DFT results

a Ge dangling bond (backed by two Si and one Ge) near the interface of SiO2 on relaxed Si0.25Ge0.75(001), 0.9 Å into the Si0.25Ge0.75 from interface 1, total charge 0, reaction: Ge-H + H2O → Ge-OH + H2 by HSE06 (remark: one path at one site in one model; not checked against measurements) → ETS − [E(neutral passivated site) + E(H2O, gas)] 1.85 eV